First-principles data

crystal, space group, method, result
Sc5SbTe5, C2/m, r2SCAN+rVV10, mean Bader effective charge QB of Sc 1.60 e; mean Bader effective charge QB of Sb -1.69 e; mean Bader effective charge QB of Te -1.27 e
ZrCo6Si4 (zirconium cobalt silicide), P-6m2, r²SCAN, bulk modulus B 210 GPa
Mg-Ir-Ga compound Mg2Ir3Ga2, R-3m, r²SCAN, V/N 16 Å³/atom
LiCa2NS, P4/mmm, r²SCAN, ΔE_hull 35 meV/atom; cohesion energy 4.11 eV/atom; density 2.52 g cm⁻³
Ti2IrSe6 (titanium iridium selenide), C2/m, r2SCAN+rVV10, "CIELAB lightness L* 68; a* (CIELAB colour) -4; b* value 2; CIE 1976 a,b chroma 5"
Ba-Ag-Al compound Ba2Ag2Al3, C2/m, r²SCAN, "CIELAB lightness L* 76; a* (CIELAB colour) 4; b* value 11; CIE 1976 a,b chroma 12"
La2Ag4ZnAl3, P-4m2, r²SCAN, La 5d PDOS at EF (states/eV/La atom) 1.49; La 4f PDOS at EF (states/eV/La atom) 0.10; Ag 4d PDOS at EF (states/eV/Ag atom) 0.086; Zn 3d PDOS at EF (states/eV/Zn atom) 0.010; Al 3p PDOS at EF (states/eV/Al atom) 0.78
Ca-Mg-Au compound Ca2MgAu2, P4/mbm, r²SCAN, n(Au 5d) per atom summed over filled states 9.9; occupied Au 5d band center relative to the Fermi level -4.93 eV
BaSrPd2Al4, Amm2, r²SCAN, 11 component of the elastic stiffness tensor in Voigt notation 108 GPa; 12 component of the elastic stiffness tensor in Voigt notation 46.3 GPa; 13 component of the elastic stiffness tensor in Voigt notation 32.2 GPa; 22 component of the elastic stiffness tensor in Voigt notation 130 GPa; 23 component of the elastic stiffness tensor in Voigt notation 27.5 GPa; 33 component of the elastic stiffness tensor in Voigt notation 71.3 GPa
KOs2O6 (potassium osmium oxide), P-1, HSE06, maximum absolute local magnetic moment on Os (atomic-sphere integration) 0.78 μB
ZnSnSbP, I2_12_12_1, r2SCAN+rVV10, conduction-band density-of-states effective mass 0.058 mₑ; conduction band effective density of states Nc at room temperature 3.5e+17 per cm³; energy separation between the two lowest conduction bands 0.66 eV; valence-band hole effective mass 0.22 mₑ; hole DOS mass mdh 0.28 mₑ; VB effective density of states at room temperature 3.8e+18 per cm³
ordered USe0.5S0.5, R-3m, r²SCAN, imaginary part of the interband dielectric function at 0.5 eV 55; imaginary part of the interband dielectric function at 0.75 eV 51; imaginary part of the interband dielectric function at 1 eV 38; imaginary part of the interband dielectric function at 1.25 eV 29; imaginary part of the interband dielectric function at 1.5 eV 24; imaginary part of the interband dielectric function at 2 eV 13
Pd-Cu-Bi compound Pd8Cu2Bi, C2/m, r²SCAN, interband ε2 averaged over 800–2500 nm 52
sodium tetraphenylborate, I-42m, r2SCAN+rVV10, mean Bader atomic volume of sodium 10.4 Å^3; mean Bader atomic volume of boron 2.3 Å^3; mean Bader atomic volume of carbon 11.4 Å^3; mean Bader atomic volume of hydrogen 6.7 Å^3
YIr4B4 (yttrium iridium boride), P4_2/n, r²SCAN, ε′(633 nm) 12; imaginary part of the dielectric function at 633 nm 18
Pd6Sn2S (palladium tin sulfide), P-62m, r²SCAN, ε′(633 nm) -4.8; imaginary part of the dielectric function at 633 nm 16